A surface P atom (bonded to 3 In, and to Cl of the adsorbate; 0.4 Å below the adsorbate-free surface's top heavy atom) beside reacted Cl2 (split into Cl (on In) and Cl (on P)) on bare (110) face of InP (adsorbate coverage of 0.68 per nm²) was studied in PBEsol ΔSCF on r2SCAN+rVV10 geometries (remark: its lab check passed, but had no case like this; other products may be lower), where its P 2p3/2 core-level binding energy (CLBE, from the surface's pre-adsorption vacuum level, aligned to one measured peak) equals 134.89 eV and its P 2p3/2 BE shift from the substrate signal equals 1.38 eV.
Within B3LYP-D4/C-PCM, the aqueous cleavage of the Si-O bond of Si(OH)3-OSiF3 (a cluster model of SiO2) by HF (3 further explicit waters, etchant at 1 mol/L, associative path) (remark: this method missed its lab check) is found to have a G(top) − G(bottom) at 25 °C for the two points that set the ωB97M-V barrier of 42.8 kJ mol⁻¹.
The Ag_{Si} defect in c-Si (charge 0, spin 1/2, about Cs symmetry, nucleus: Si with 4 Si at 2.35 to 2.36 Å, 3.78 Å from the atom with the most spin, mean of 4 alike) was studied in PBEsol on HSE06 geometries (remark: not the lowest state that a search found; not HSE06's ground state; may be spin-contaminated; sensitive to the k-mesh; rough, as it's sensitive to the k-mesh; the isotropic part lacks core polarization), where its ²⁹Si isotropic hyperfine coupling constant equals -18.4 MHz and its axial component b of the ²⁹Si hyperfine tensor (A∥ = a + 2b) equals -3.88 MHz.
Within r2SCAN-D4//ωB97X-D3(BJ), the electron-induced cleavage of a free NiCl2(AsH3) molecule into neutral NiCl2, the AsH3⁺ fragment ion and 2 outgoing electrons (remark: not checked against measurements) is found to have a thermodynamic energy threshold E_thr at 0 K of 10.39 eV.
A Ga atom (bonded to 4 O at 1.83 to 1.98 Å) in melt-quenched amorphous InGaZnO4 (quench rate 3 K/ps) (quenched structure 3, no defects) was studied in HSE06 on r2SCAN geometries (remark: such values missed their lab check; a learned potential made the glass), where its nuclear quadrupole coupling constant C_Q of ⁷¹Ga equals 22.8 MHz.
The reaction O-SiHMe2* + H2O → O-SiMe2(OH)* + H2 (co-reactant's ligand exchange; following O-H* + SiH2Me2 → O-SiHMe2* + H2; the grafted Si is bonded to one O of the surface) on OH-terminated amorphous SiO2 (4.1 OH/nm²) (1.45 nm² surface cell) was studied in transition-state theory on HSE06-D3(BJ)//r2SCAN+rVV10 (remark: r2SCAN+rVV10 missed its lab check on barriers; one patch of a glass that a learned potential made), where its log10 of the rate constant in s⁻¹ from the adsorbed state at 300 °C equals -0.6 and its log10 of the rate constant in s⁻¹ from the adsorbed state at 400 °C equals 1.0.
The reaction O-H* + Hf(NEtMe)4 → O-Hf(NEtMe)3* + HNEtMe (Hf(NEtMe)4 = tetrakis(ethylmethylamido)hafnium) at a full inhibitor layer of aniline (bound by aniline + OH* → C6H6N* + H2O; 4.2 per nm²) on amorphous HfO2 with 6.7 OH per nm² (1.19 nm² cell, gas at 10 Pa) was studied in transition-state theory on rev-vdW-DF2//r2SCAN+rVV10 (remark: not checked against measurements; a surface atom is drawn up, over an unknown barrier; an unconfirmed saddle; one patch of a glass that a learned potential made; with estimated vibrations), where its log10 of the rate constant of the reverse reaction in s⁻¹ at 250 °C equals 0.5 and its log10 of the reaction probability at 250 °C equals -26.4.
CH3NC* ⟶ CH2NC* + H* at the Ni-terminated (100) facet of δ-phase Ni2Si (lattice constants b < a < c) was studied in r2SCAN+rVV10//rev-vdW-DF2 (remark: not checked against measurements), where its ΔE of reaction with adsorbates at infinite separation equals 0.59 eV.
An ordered monolayer of the phosphonic acid C11H26NO3P (R-PO(OH)2 → RPO3H* + ½ H2, R = 11-aminoundecyl) on bare Cu(111) substrate was studied in BEEF-vdW on rev-vdW-DF2 geometries (remark: this kind of calculation missed its lab check), where its grafting density giving the lowest per-molecule energy (of 3.64, 4.55 and 5.21) equals 3.64 molecules/nm².
Within ωB97M-V/SMD//B3LYP-D4, the second transition state in the aqueous cleavage of the Si-C bond of SiF3-CH3 (a cluster model of a low-k organosilicate) by OH⁻ (3 further explicit waters, etchant at 1 mol/L, associative path; at this point: Si-O forms, Si-C breaks and H transfer) is found to have a WBI of the Si–C bond to the leaving group of 0.35, an intrinsic atomic orbital partial charge on the central silicon atom of 1.94 e, an IAO charge on the leaving C of -0.91 e and a WBI(Si–O, forming) of 0.42.
gaseous CoH2Cl (name: chlorodihydridocobalt) was studied in ωB97X-D3(BJ) (remark: a ground state's spin is unsure; a species has a lower, rearranged form), where its harmonic wavenumber of normal mode 1 of 6 in order of increasing frequency equals 439 cm^-1, its harmonic wavenumber of normal mode 2 of 6 in order of increasing frequency equals 517 cm^-1, its harmonic wavenumber of normal mode 3 of 6 in order of increasing frequency equals 533 cm^-1, its harmonic wavenumber of normal mode 4 of 6 in order of increasing frequency equals 656 cm^-1, its harmonic wavenumber of normal mode 5 of 6 in order of increasing frequency equals 2196 cm^-1 and its harmonic wavenumber of normal mode 6 of 6 in order of increasing frequency equals 2230 cm^-1.
the gas-phase reaction TiCl3(NEt2) → TiCl3 + NEt2 was studied in a collision-limit estimate on ωB97M-V//PBE0-D3(BJ) (remark: not checked against measurements; unsure, as CCSD(T) disagrees), where its upper limit of log10 k∞ (k∞ in s⁻¹) at 200 °C equals -11.5, its upper limit of log10 k∞ (k∞ in s⁻¹) at 300 °C equals -6.2 and its upper limit of log10 k∞ (k∞ in s⁻¹) at 400 °C equals -2.4.
Within RPBE//rev-vdW-DF2, the elementary step CH2C(CH)OH* + * → CH2C(CH)O* + H* on Ni(111) is found to have a barrier height from the adsorbed reactant to the transition state of 1.07 eV.
Within transition-state theory on optB88-vdW//r2SCAN+rVV10, the reaction CoCp2 → C10H9Co* + H* (by C-H scission; CoCp2 = bis(cyclopentadienyl)cobalt) at a full inhibitor layer of aniline (bound by aniline → C6H6N* + ½ H2; 2.0 per nm²) on bare Co(0001) (1.47 nm² cell, gas at 10 Pa) (remark: not checked against measurements; an unconfirmed saddle; the inhibitors move aside, over an unknown barrier; with estimated vibrations) is found to have a log10 of the reaction probability at 250 °C of -4.3.
the aqueous cleavage of the Si-Si bond of SiF-Si across the dimer of a nine-atom cage cut from Si(100) and capped with H (a cluster model of silicon) by water (3 further explicit waters, in pure water, direct path with no adduct) was studied in ωB97M-V/C-PCM//B3LYP-D4 (remark: this method missed its lab check), where its G(reactant complex) − G(separated reactants) at 25 °C equals 30.2 kJ mol⁻¹, its relative Gibbs free energy of transition state 1 at 25 °C (Si–O bond making, Si–Si bond breaking and H transfer, separated reactants = 0) equals 99.8 kJ mol⁻¹, its intermediate free energy referenced to the free reactants (bond broken, entering group bonded to the centre, 25 °C) equals 70.8 kJ mol⁻¹, its ΔG‡ of TS2 (2 H transfers) measured from the separated reactants at 25 °C equals 75.5 kJ mol⁻¹ and its ΔG(separated reactants → product complex) at 25 °C equals -76.7 kJ mol⁻¹.
Within r2SCAN on HSE06 geometries, F on C's site next to a vacancy of C in 4H-SiC (P63mc) (4H polytype, charge 0, spin 1/2, on the quasi-cubic site of C and the quasi-cubic site of C, about C1 symmetry, nucleus: F with 2 Si at 1.80 to 1.86 Å, part of the defect, 2.57 Å from the atom with the most spin) (remark: in a test radical the isotropic part was over 25% off the all-electron value) is found to have a ¹⁹F isotropic hfc constant of 1228 MHz and a ¹⁹F axial hyperfine parameter (A∥ − a_iso)/2 of 50.9 MHz.
gaseous Ni(CO)3(N2) (name: tricarbonyl(dinitrogen)nickel) was studied in B2GP-PLYP-D3(BJ)//ωB97X-D3(BJ) (remark: not checked against measurements; spin-contaminated), where its adiabatic electron affinity (optimised anion fragmented but still loosely held together) equals 0.25 eV and its anion VDE (anion is a weakly bound complex of fragments) equals 1.00 eV.
BMe3 adsorbed on β-Si3N4(0001) with 6.0 NH2 and 6.0 NH per nm² (associative (non-dissociative) adsorption at 0.67 nm⁻²) was studied in r2SCAN+rVV10, where its minimum B-N distance between adsorbate B and surface N equals 1.69 Å and its largest adsorption-induced change in B-C bond length equals 0.060 Å.
Within PBEsol with a finer k-mesh on r2SCAN+rVV10 geometries, a shorted capacitor of polar (Pca21) Hf0.5Zr0.5O2 (001) between Ta-ended TaN(111) electrodes (8 cation planes thick, ordered alloy, rock-salt TaN strained to fit the film, abrupt single-domain model, polarization counted from cubic fluorite, polarized from bottom to top, with one O moved from the film's outermost layer into the electrode at the top interface, one per 79 Å², neutral cell) (remark: not checked against measurements; an electrode reconstructed; the vacancy moved or changed its form; the defect is spread over several sites; an unfinished lab check has two electrodes in the wrong order) is found to have an energy with that O displaced into the electrode, relative to leaving it in place of 1.44 eV.
Within r2SCAN+rVV10, free-standing phosphorene monolayer with Te at one P site (remark: such values missed their lab check) is found to have a (+/0) level relative to the valence band maximum of 0.16 eV, a (+/0) level's depth below the conduction band minimum of 0.88 eV, a (+1/0) charge transition level relative to the vacuum level of -5.04 eV, a (0/−) level relative to the valence band maximum of 1.15 eV, a (0/−) level's depth below the conduction band minimum of -0.12 eV and a (0/-1) charge transition level relative to the vacuum level of -4.04 eV.
Within r2SCAN-D4/SMD//B3LYP-D4, the nucleophilic cleavage by F⁻ of the Si–N bond in the Si(NHSiH3)2F-NHSiH3 cluster model of Si3N4 in aqueous media (microsolvated by 3 extra waters, 1 mol/L etchant, associative route) (remark: this method missed its lab check; ωB97M-V's Si-N barriers are far below those from measured etch rates) is found to have a free energy of activation ΔG_act (25 °C, max. rise from reactants or any prior minimum) of 72.7 kJ mol⁻¹ and a log10 k (Eyring, per bond, k in s⁻¹, 25 °C, 1 M etchant) of 0.1.
The Ir_{Zr} defect in baddeleyite (ZrO2) (charge state -1) was studied in DFT (r2SCAN) (remark: such values missed their lab check, which had only other elements), where its initial-state chemical shift of the zirconium 3d binding energy for one atom 3.1 Å from the centre of the defect, referenced to the perfect lattice equals -0.12 eV, its initial-state chemical shift of the zirconium 3d binding energy for one atom 3.3 Å from the centre of the defect, referenced to the perfect lattice equals -0.15 eV, its Zr 3d core-electron binding energy shift ΔCEBE referenced to defect-free bulk (initial-state model, mean of 2 atoms at a distance of 3.4 Å from the defect centre) equals -0.15 eV, its initial-state chemical shift of the zirconium 3d binding energy for one atom 3.6 Å from the centre of the defect, referenced to the perfect lattice equals -0.27 eV, its initial-state chemical shift of the zirconium 3d binding energy for one atom 3.7 Å from the centre of the defect, referenced to the perfect lattice equals -0.37 eV and its initial-state chemical shift of the zirconium 3d binding energy for one atom 3.8 Å from the centre of the defect, referenced to the perfect lattice equals -0.36 eV.
Within optB88-vdW//rev-vdW-DF2, Al(C2H5)3F* + TiF3* → Al(C2H5)2F* + Ti(C2H5)F3* on Al3Ti(110) (Al termination) (remark: the same calculation in rev-vdW-DF2 missed its lab check; no saddle was found on the path) is found to have a barrier along the proposed path, relative to the separately adsorbed reactants of 0.11 eV.
wurtzite ZnS with Ca on 16.7% of the cation sites (stress-free, one quasi-random Zn40Ca8S48 cell, single domain) was studied in DFT (r2SCAN) (remark: not checked against measurements; functionals disagree widely), where its e33 piezoelectric coefficient equals 0.72 C/m2.
the reaction Si2H6* + Cl* → SiH3SiH2* + HCl* on Si-terminated C54-TiSi2(111) precovered with 10.3 Cl per nm² (1.36 nm² cell) was studied in optB88-vdW//rev-vdW-DF2 (remark: not checked against measurements; the surface itself rearranges; the layer rearranges into a lower form than its reference; an adsorbed state may be short-lived; it may split as it lands; the layer rearranges into a higher form than its reference, and a lower one may exist; the layer has a lower arrangement that the search missed; may include a further rebuilding of the surface), where its ΔE of reaction with adsorbates at infinite separation equals 0.37 eV.
thermal ALD of RuAl on Al-terminated RuAl(100) from RuCp2, then AlCl3, then H2 (doses: 10 Pa for 2 s then 100 Pa for 10 s then 100 Pa for 10 s, with 5 s purges) was studied in a mean-field microkinetic model on r2SCAN+rVV10//rev-vdW-DF2 (worse than guessing on published processes) (remark: this model missed its lab check; the model has no sink for the precursor's carbon, so any that stays limits growth; no growth of RuAl, with solid C favoured; that may be false, as this functional puts deposition too far uphill; not yet steady), where its net Al deposition per ALD cycle at 300 °C equals 0.00 atoms/nm², its net Ru deposition per ALD cycle at 300 °C equals 0.015 atoms/nm², its net Al deposition per ALD cycle at 400 °C equals 0.026 atoms/nm² and its net Ru deposition per ALD cycle at 400 °C equals 0.013 atoms/nm².
the gas-phase abstraction pathway from IrCl3 + H to IrCl2 + HCl was studied in r2SCAN-D4//ωB97X-D3(BJ) (remark: the same calculation in ωB97M-V missed its lab check on transition metals' reaction enthalpies; strong spin-orbit coupling is left out), where its H(products) − H(reactants) at 298 K equals -167.2 kJ mol⁻¹.
the reaction Co(acac)3(g) + 2 SiHCl3(g) + 3/2 H2(g) → CoSi(s) + SiCl4(g) + 6 C2H4(g) + 3 CO2(g) + 2 HCl(g) (acac: acetylacetonate) was studied in ωB97M-V with measured sublimation enthalpies and rev-vdW-DF2's formation energy of the solid (remark: this method missed its lab check), where its ΔH(298 K) of reaction equals 3.35 eV.
gaseous SnMe(NMe2)3⁺ (doublet, cation of: tris(dimethylamido)(methyl)tin) was studied in ωB97X-D3(BJ), where its Sn–C distance (center to ligand) equals 2.103 Å, its shortest Sn–N bond length (central atom to ligand) equals 1.962 Å, its longest center-to-ligand Sn–N distance equals 2.212 Å, its C-Sn-N bond angle (min.) equals 102 deg, its θ_max(C–Sn–N) equals 125 deg and its smallest N–Sn–N valence angle equals 94 deg.
Within r2SCAN-D4//ωB97X-D3(BJ), the gas-phase dissociative electron attachment e⁻ + ZrF3Cl → ZrF2Cl + F⁻ (remark: not checked against measurements) is found to have a thermodynamic energy threshold E_thr at 0 K of 3.36 eV.
Within r2SCAN+rVV10, the etch step (*Ge)2(*SiCl)GeCl + H(g) → (*Ge)(*SiCl)GeHCl + *Ge• (H• breaking the Ge-Ge back bond) on dimerized Si0.5Ge0.5(100)-(2×1) with all dimer atoms singly capped by chlorine (at a site with one Ge that starts bonded to Cl at 2.16, Ge at 2.44, Ge at 2.45 and Si at 2.47 Å, whose 2.45 Å bond breaks, 1.22 nm² cell) (remark: not checked against measurements; one random arrangement of the alloy) is found to have an E_rxn (product minus isolated reactants) of -0.97 eV and a reaction energy E_rxn of product formation at the best site located, referenced to infinitely separated reactants of -1.02 eV.
Within ωB97M-V/SMD//B3LYP-D4, HF attack on a Si(OH)3-OSiH3 cluster representing SiO2 with Si–O bond rupture in aqueous medium (microsolvated by 3 extra waters, 1 mol/L etchant, associative route) (remark: this method missed its lab check) is found to have a ΔE_elec of the reactant complex vs. separated reactants of -35.7 kJ mol⁻¹, an Eel(TS1) − Eel(separated reactants) for Si–F bond formation with 2 H transfers of -8.3 kJ mol⁻¹, an Eel(INT1, adduct) − Eel(separated reactants) of -34.2 kJ mol⁻¹, an electronic energy ΔE of the second TS (transfer of H) measured from the separated reactants of -23.9 kJ mol⁻¹, an E_elec rel. to isolated reactants (2nd intermediate, adduct) of -29.1 kJ mol⁻¹ and an electronic energy of TS3 (Si-O bond cleavage) relative to the separated reactants of -24.5 kJ mol⁻¹.